r2SCAN+rVV10 gives CdInAlS4 in Imma a ρ of 4.28 g/cm³ and a cohesive energy of 3.76 eV per atom.
r2SCAN predicts that the MoTc2C2 (10-15) surface in P63/mmc has a γ_surf of 3.44 J/m2.
HSE06+D3 predicts that GeS2 in Ibam has a magnetic moment of 0.00 Bohr magnetons per atom.
r2SCANh predicts that V2SiO5 in Fddd has a calculated direct gap Eg^dir of 2.26 eV, a ρ of 3.92 g/cm³ and a decomposition energy (negative if stable) of -14 meV/atom.